Computed values

According to transition-state theory on HSE06-D3(BJ)//r2SCAN+rVV10, the reaction [C2H4S2]H* + Hf(NMe2)4 → [C2H4S2]Hf(NMe2)3* + HNMe2 (Hf(NMe2)4 = tetrakis(dimethylamido)hafnium) at a full inhibitor layer of 1,2-ethanedithiol (bound by ethanedithiol + OH* → C2H5S2* + H2O; 3.3 per nm²), less one molecule per cell, on a-HfO2 (6.7 OH/nm²) (1.19 nm² supercell, gas pressure 10 Pa) (remark: not checked against measurements; one patch of a glass that a learned potential made; with estimated vibrations) has a log10 of the net rate per site in s⁻¹ at 150 °C, ignoring competing reactions of -0.4, a log10 of the net rate per site in s⁻¹ at 250 °C, ignoring competing reactions of -1.8 and a log10 of the net rate per site in s⁻¹ at 350 °C, ignoring competing reactions of -2.7.
At the transition-state theory on r2SCAN+rVV10 level, the reaction HfCl4 → HfCl3* + Cl* at a full inhibitor layer of (dimethylamino)trimethylsilane (bound by SiMe3(NMe2) → SiC3H9* + C2H6N*; 0.7 per nm²) on dried amorphous SiO2, with strained, exposed Si and 1.4 free OH per nm² (1.45 nm² cell, gas at 10 Pa) (remark: not checked against measurements; one patch of a glass that a learned potential made; the product can fall back, so it assumes a further step that takes 1 s; the slab has a lower form; with estimated vibrations) shows a log10 of the net rate per site in s⁻¹ at 150 °C, ignoring competing reactions of 0.0, a log10 of the net rate per site in s⁻¹ at 250 °C, ignoring competing reactions of -0.5 and a log10 of the net rate per site in s⁻¹ at 350 °C, ignoring competing reactions of -2.1.